Simulation summary

1. In2Al5As4P3 (space group R3m), ε_biax = -1% in the (0001) plane: r2SCAN meta-GGA theoretical band gap 1.17 eV
2. GeBi2Te4 (space group R-3m), -1.5% uniaxial deformation along [0001]: DD-PBE0+SOC (remark: doubtful: the gap is so narrow that the bands may be crossed or inverted) theoretical band gap 0.08 eV [experiment: unstrained GeBi2Te4 (R-3m): band gap 0.18 eV]
3. YAg (space group Cmcm): BEEF-vdW theoretical band gap 0.00 eV [experiment: YAg (B2 (CsCl type), Pm-3m): band gap 0 eV (a metal, no gap)]
4. Ag2ZnSiO4 (space group Pc), +3% biaxial strain in the (001) plane: rVV10 theoretical band gap 0.49 eV
5. AcBr2I (space group Cmcm), +3% uniaxial strain along [010]: M11-L theoretical band gap 3.16 eV
6. CuHg2GaTeS3 (space group Cm): HSE06 hybrid DFT theoretical band gap 0.86 eV
7. Zr3MoPt2 (space group P4/mmm): r2SCAN meta-GGA theoretical band gap 0.00 eV
8. Ga4AlP4As (space group Imm2): HSE06 hybrid DFT theoretical band gap 2.13 eV
9. Ag2MgGeSeTe3 (space group Cm): OFR2 (remark: doubtful: the gap is so narrow that the bands may be crossed or inverted) theoretical band gap 0.14 eV
10. KHCl2 (space group I4/mcm), same cell size and shape as KHBr2: DFT (PBEsol) theoretical band gap 5.08 eV
11. barium hexafluoronickelate(IV) (space group R-3m), -1% uniaxial deformation along [1-100]: HSE06 hybrid DFT theoretical band gap 3.88 eV
12. Sc2AlN3 (space group I4/mmm), +2% biaxial strain in the (001) plane: HSE06 hybrid DFT theoretical band gap 1.33 eV
13. zincite (zinc oxide), ε_biax = +1.2% in the (10-10) plane: DFT (PBEsol) theoretical band gap 0.64 eV [experiment: unstrained ZnO (wurtzite, P63mc): band gap 3.2 eV]
14. MgVO2 (space group C2/m), +1% uniaxial deformation along [100]: WC theoretical band gap 0.22 eV
15. MgBe3Se4 (space group P6_3mc): r2SCANh theoretical band gap 4.33 eV
16. 2H-tantalum disulfide (space group P6_3/mmc), +3% axial strain along [11-20] at fixed cross-section: rVV10 theoretical band gap 0.00 eV
17. Sc2SiTe (space group R-3m), ε_biax = +2% in the (10-10) plane: HSE06 hybrid DFT theoretical band gap 0.00 eV
18. Sc2TeSe (space group P63/mmc): HSE06 hybrid DFT theoretical band gap 0.00 eV
19. Ti3Zn2Si (space group P4/mmm), same cell size and shape as Ti3Zn2Ga: HSE06 hybrid DFT theoretical band gap 0.00 eV
20. Sr2AgAuO4 (space group C2/m), ε_biax = +0.5% in the (100) plane: DD-RSH-CAM theoretical band gap 2.28 eV
21. Ca2TaNO3 (space group Cmcm): OFR2 theoretical band gap 1.04 eV
22. TaRhCoZn (space group I-4m2), under 5 GPa pressure: r2SCAN-L theoretical band gap 0.00 eV
23. B3 beryllium telluride, +0.75% uniaxial deformation along [001]: N12-SX theoretical band gap 2.71 eV [experiment: unstrained BeTe (F-43m): band gap 2.8 eV (indirect)]
24. AlB5P5As (space group Pm), +2% axial strain along [010] at fixed cross-section: HSE06 hybrid DFT theoretical band gap 0.84 eV
25. PdPtSn2S8 (space group P-1): HISS+SOC theoretical band gap 1.41 eV
26. cobalt(III) bromide (space group C2/m): GW (G0W0@HSE06) theoretical band gap 3.56 eV
27. SnBi2Se2Te2 (space group R3m), -0.8% biaxial strain in the (0001) plane: OFR2 theoretical band gap 0.00 eV
28. KTlS3 (space group Cmc2_1), strained +2.25% in shear between [001] and [010]: evGW@r2SCAN theoretical band gap 2.41 eV
29. Mg3HgTe4 (space group P-43m): DD-RSH-CAM theoretical band gap 2.32 eV
30. W3NbC2N2 (space group Pmm2), on the lattice of Ta3NbC2N2: HSE06 hybrid DFT theoretical band gap 0.00 eV
31. MgAgAl4 (space group C2/m): HISS+SOC theoretical band gap 0.00 eV
32. Cu2SnTe3 (space group Imm2), under biaxial strain of +3% in the (010) plane, other dimensions fixed: HSE06 hybrid DFT (remark: doubtful) theoretical band gap 0.20 eV